Calculations on TiAg2K2S4 [P1, no. 1] with DFT (r2SCAN) yield a formation energy of -1.05 eV/atom.
Calculations on a nanosheet of Mn2MgO8 [P-3m1, no. 164] (2L) with r2SCAN+rVV10 yield a cleavage energy of 0.36 J/m2.
With DFT (PBEsol), we obtain for a neutral P vacancy (site 2 of 3) in Al6N2P3As [Cm] (36-atom cell, from the pure elements) a formation energy of 2.89 eV.
With DFT (PBEsol), we obtain for the (010) surface plane of Cd3Se2Te [Cc, no. 9] (3.8 Å thick layer) an ionization potential of 5.51 eV.
Calculations on v_{N}^0 in ordered Sc1.5Al0.5N [P6_3/mmc, no. 194] (48-atom supercell) with HISS yield a density of states within about 0.4 eV of the Fermi level of 0.289 states/eV per atom.
Calculations on O_{i}^0 in CrInCs2Br6 [Fm-3m, no. 225] (30-atom supercell) with hybrid DFT (HSE06) (remark: not the ground state) yield a largest shift of a host atom of 1.642 Å.
Calculations on the (10-10) surface plane of Ni2Ca [P6_3/mmc, no. 194] (13.0 Å thick layer) with DFT (PBEsol) yield a surface energy of 1.16 J/m2.
With DFT (r2SCAN), we obtain for N_{i}^0 in PtRh2LaB [P4/mmm, no. 123] (30-atom supercell) a largest shift of a host atom of 0.488 Å.
Calculations on the (110) surface plane of Au5Hf3 [P4/mmm, no. 123] (12.4 Å thick layer) with DFT (PBEsol) yield a density of states within about 0.2 eV of the Fermi level of 0.577 states/eV per atom.
With DFT (PBEsol), we obtain for the (10-10) surface plane of Zn3AuMg4 [R-3m, no. 166] (6.6 Å thick layer) a surface energy of 0.99 J/m2.
Calculations on Cu2GeSeTe2 [Cm] with PET-OMAD-S (machine-learned potential) yield a volume of 24.6 Å³/atom.
With r2SCAN+rVV10, we obtain for Ti_{Hf} (site 1 of 3) in Zn4RuHf5 [P4/mmm, no. 123] (substituted fraction x = 1/20) a substitution energy of 0.04 eV.